Computed values

According to r²SCAN+rVV10, a freestanding (101)-oriented ZrO2 thin film 8 cation layers thick, cut from the ferroelectric orthorhombic Pca2_1 phase (polar axis c, with 1 × (O added as a peroxide) on each face per 37 Å² cell) (remark: not checked against measurements; it may have no barrier to the lower form; only metastable) has a cation sublattice layer spacing L7–L8 (L1 at the positive face of the polarization P) of 1.620 Å.